First-principles data

Crystal & Space group & Case & Method & Remark & Result \\
\hline
Cu & Fm-3m & Cu vacancy at the extrinsic stacking fault on (111) & r²SCAN & not checked against measurements & segregation energy at the site closest to the fault plane (negative = bound) -0.005 eV \\
Ta_Mo in MoSi2(112) (tetragonal, Si-terminated, site depth 3.1 Å) & - & - & RPBE on rescaled rev-vdW-DF2 geometries & the same calculation in rev-vdW-DF2 missed its lab check on pure metals & substitutional formation energy E_form (Ta supplied by solid tantalum, Mo removed to solid molybdenum) 0.50 eV; energy of the impurity at this site relative to the same kind of site 5.0 Å deep (negative means more stable here) -0.05 eV \\